DFT results

Formula  System  Theory  Remark  Bond dissociation energy (BDE) at 0 K [eV]
the gas-phase dissociation Mo(EtCp)H2 → Mo(EtCp)H + H  -  ωB97M-V//ωB97X-D3(BJ)  not checked against measurements; a ground state's spin is unsure  2.85
gas-phase bond fission of CFBrI yielding CFI + Br  -  B2GP-PLYP-D3(BJ)//ωB97X-D3(BJ)  not checked against measurements  2.11
the gas-phase dissociation Mo(CO)4(PMe3) → Mo(CO)4 + PMe3  -  ωB97M-V//ωB97X-D3(BJ)  not checked against measurements  1.80
reaction NiO(OH)(g) → NiO(g) + OH(g)  -  CCSD(T)//ωB97X-D3(BJ)  not checked against measurements  3.30
the gas-phase dissociation CuCl(NH2) → CuCl + NH2  -  r2SCAN-D4//ωB97X-D3(BJ)  not checked against measurements; the double hybrid and the other functionals disagree  2.81
the gas-phase dissociation HfCp2(OMe) → HfCp(OMe) + Cp  -  ωB97M-V//ωB97X-D3(BJ)  not checked against measurements; spin-contaminated  4.32
gas-phase dissociation SeH(NMe2) → SeH + NMe2  -  PBE0-D3(BJ)//ωB97X-D3(BJ)  not checked against measurements  1.95
the gas-phase dissociation CH2CHO → C2H3 + O  parent molecule: vinoxy radical  r2SCAN-D4//ωB97X-D3(BJ)  not checked against measurements  5.55
the gas-phase dissociation AlCl2(NH3) → AlCl2 + NH3  -  r2SCAN-D4//ωB97X-D3(BJ)  not checked against measurements  1.20
gas-phase dissociation ZnMe(NiPr2) → ZnMe + NiPr2  -  ωB97M-V//ωB97X-D3(BJ)  not checked against measurements  3.11
the gas-phase dissociation RhMe(CO)2 → RhMe(CO) + CO  -  r2SCAN-D4//ωB97X-D3(BJ)  not checked against measurements  1.75
the gas-phase dissociation SnBrI3 → SnI3 + Br  -  ωB97M-V//ωB97X-D3(BJ)  not checked against measurements  2.81
the gas-phase dissociation Si(NMe2)2(OiPr) → Si(NMe2)2 + OiPr  -  PBE0-D3(BJ)//ωB97X-D3(BJ)  not checked against measurements  2.96
the gas-phase dissociation BH3(NCMe) → BH2(NCMe) + H  NCMe: acetonitrile  B2GP-PLYP-D3(BJ)//ωB97X-D3(BJ)  not checked against measurements  3.17
the gas-phase dissociation ZnH(SH) → Zn(SH) + H  -  CCSD(T)//ωB97X-D3(BJ)  not checked against measurements  3.37
the gas-phase dissociation Ag(OH) → Ag + OH  -  B2GP-PLYP-D3(BJ)//ωB97X-D3(BJ)  not checked against measurements  2.31